{"compound": "Mn3As2", "space_group": "Cmc21", "method": "DFT-r2SCAN", "Mn 3d projected DOS at the Fermi level (states/eV per Mn atom)": 0.24, "As 4s projected DOS at the Fermi level (states/eV per As atom)": 0.004, "As 4p projected DOS at the Fermi level (states/eV per As atom)": 0.073}